r2SCAN gives tetragonal LaAgAuGe$_2$ (I$\bar{4}$m2) a ratio of absorption cross-section to particle volume for a small sphere suspended in water at wavelengths of 400 to 700 nm of 15 μm²/μm³ and a ratio of absorption cross-section to particle volume for a small sphere suspended in water at wavelengths of 700 to 1350 nm of 7.0 μm²/μm³.

r2SCAN gives hexagonal Y$_3$Ge$_3$Si$_2$ (P$\bar{6}$2m) a ratio of absorption cross-section to particle volume for a small sphere suspended in water at wavelengths of 400 to 700 nm of 13 μm²/μm³ and a ratio of absorption cross-section to particle volume for a small sphere suspended in water at wavelengths of 700 to 1350 nm of 4.9 μm²/μm³.

r2SCAN predicts that orthorhombic Y$_2$ScZn$_2$ (Immm) has a ratio of absorption cross-section to particle volume for a small sphere suspended in water at wavelengths of 400 to 700 nm of 29 μm²/μm³ and a ratio of absorption cross-section to particle volume for a small sphere suspended in water at wavelengths of 700 to 1350 nm of 7.5 μm²/μm³.

r2SCAN predicts that tetragonal V$_2$FePt (P4/mmm) has a ratio of absorption cross-section to particle volume for a small sphere suspended in water at wavelengths of 400 to 700 nm of 11 μm²/μm³ and a ratio of absorption cross-section to particle volume for a small sphere suspended in water at wavelengths of 700 to 1350 nm of 4.5 μm²/μm³.

r2SCAN gives orthorhombic Y$_3$Si$_2$ (Immm) a ratio of absorption cross-section to particle volume for a small sphere suspended in water at wavelengths of 400 to 700 nm of 16 μm²/μm³ and a ratio of absorption cross-section to particle volume for a small sphere suspended in water at wavelengths of 700 to 1350 nm of 7.0 μm²/μm³.

r2SCAN predicts that monoclinic Pt$_2$Cu$_3$ (C2/m) has a ratio of absorption cross-section to particle volume for a small sphere suspended in water at wavelengths of 400 to 700 nm of 16 μm²/μm³ and a ratio of absorption cross-section to particle volume for a small sphere suspended in water at wavelengths of 700 to 1350 nm of 4.0 μm²/μm³.

r2SCAN predicts that orthorhombic In$_3$GeO$_6$ (Cmc2$_1$) has a ratio of absorption cross-section to particle volume for a small sphere suspended in water at wavelengths of 400 to 700 nm of 3.6 μm²/μm³ and a ratio of absorption cross-section to particle volume for a small sphere suspended in water at wavelengths of 700 to 1350 nm of 38 μm²/μm³.

r2SCAN gives monoclinic La$_3$Mg$_7$Ag$_4$ (C2/m) a ratio of absorption cross-section to particle volume for a small sphere suspended in water at wavelengths of 400 to 700 nm of 28 μm²/μm³ and a ratio of absorption cross-section to particle volume for a small sphere suspended in water at wavelengths of 700 to 1350 nm of 4.4 μm²/μm³.